Computed values

Within r2SCAN meta-GGA, Ni2PdS4 (space group Cmmm, #65) is found to have a distance from sulfur to the furthest atom in its first coordination sphere of 2.393 Å. Within HSE06 hybrid DFT, Cs2Cd2SSe2 (space group C2/m, #12) (biaxially strained by -1% in the (100) plane) is found to have a distance from sulfur to the furthest atom in its first coordination sphere of 2.487 Å and a lattice strain perpendicular to the (100) planes of 0.842 %. Within r2SCAN+D3(BJ), SnPtS2Se2 (space group C2/m) (+1.6% uniaxial strain along [001]) is found to have a distance from sulfur to the furthest atom in its first coordination sphere of 2.587 Å and a mean transverse strain ε_trans of -0.558 %. AgSO4 (space group P-1, #2) (biaxially strained by -1.5% in the (010) plane) was studied in r2SCAN meta-GGA, where its distance from sulfur to the furthest atom in its first coordination sphere equals 1.489 Å and its lattice strain perpendicular to the (010) planes equals 1.633 %. Within r2SCAN meta-GGA, ordered ZnS0.4Se0.6 (space group Imm2, #44) is found to have a distance from sulfur to the furthest atom in its first coordination sphere of 2.357 Å. Within r2SCAN meta-GGA, CsKAg2ZrS4 (space group P2, #3) (biaxially strained by +2.4% in the (010) plane) is found to have a distance from sulfur to the furthest atom in its first coordination sphere of 2.634 Å and a lattice strain perpendicular to the (010) planes of -0.952 %. BeCu2SnSeS3 (space group P1, #1) was studied in HSE06 hybrid DFT, where its distance from sulfur to the furthest atom in its first coordination sphere equals 2.430 Å. Mg6SSe2Te3 (space group Pm) (+1.2% biaxial strain in the (100) plane) was studied in r2SCAN meta-GGA, where its distance from sulfur to the furthest atom in its first coordination sphere equals 2.545 Å and its lattice strain perpendicular to the (100) planes equals -1.196 %.